AlN, Ge substitutional on Al adjacent to a Mg substitutional on Al (GeAl–MgAl), charge +1, spin 1/2, about Cs symmetry, nucleus: Ge with 4 N at 1.85 to 1.88 Å, part of the defect, 4.95 Å from the atom with the most spin
functional: DD-PBE0 on HSE06 geometries
germanium-73 quadrupole coupling constant (QCC): 5.67 MHz
atomic spin population (Voronoi partitioning): 0.001 electrons

cubic Y2O3 (Ia-3), Ge on Y's site next to interstitial H, charge +1, spin 1/2, on the Y site with 6 O at a mean 2.28 Å, about C1 symmetry, nucleus: Ge with 3 O at 1.81 to 1.85 Å, part of the defect and with the most spin
functional: PBEsol on HSE06 geometries
remark: this charge is never the stable one
germanium-73 quadrupole coupling constant (QCC): -18.5 MHz
atomic spin population (Voronoi partitioning): 0.308 electrons

tetragonal GeO2, Al substitutional on Ge adjacent to a N substitutional on O (AlGe–NO), charge +1, spin 1/2, about C1 symmetry, nucleus: Ge with 6 O at 1.82 to 2.03 Å, 2.78 Å from the atom with the most spin
functional: DFT-HSE06
remark: this charge is never the stable one
germanium-73 quadrupole coupling constant (QCC): 22.8 MHz
asymmetry parameter of the electric-field-gradient (EFG) tensor: 0.53
atomic spin population (Voronoi partitioning): 0.009 electrons
l = 0 projected spin population in the atom's PAW sphere: 0.002 electrons
net p-electron spin within the atom's projector augmented-wave sphere: 0.005 electrons
d-orbital spin population in the atom's PAW sphere: 0.002 electrons

α-Al2O3 (R-3c, No. 167), F substitutional on O adjacent to a Ge substitutional on Al (FO–GeAl), charge +1, spin 1/2, about C1 symmetry, nucleus: Ge with 5 O at 1.88 to 2.13 Å, part of the defect and with the most spin
functional: PBEsol on HSE06 geometries
remark: this charge is never the stable one
germanium-73 quadrupole coupling constant (QCC): 15.0 MHz
atomic spin population (Voronoi partitioning): 0.408 electrons